Simulation summary

At the r²SCAN level, Li diffusion via vacancies in AlCTi₂ [P6₃/mmc] (replacing aluminum, with an aluminum-site vacancy as its partner) (remark: a structure wasn't relaxed in its final electronic state) shows a magnetic moment of Li (at the transition state) of 0.14 μB, a relaxation volume (at the transition state) of 4.8 Å³, a shortest Li-Ti distance (at the transition state) of 2.93 Å and a shortest Li-Al distance (at the transition state) of 3.02 Å.